DFT results

Within rev-vdW-DF2, beta-silicon nitride (P6$_3$/m) (remark: has imaginary modes) is found to have an energy difference E(P31c) − E(this phase) of 0.003 eV/atom.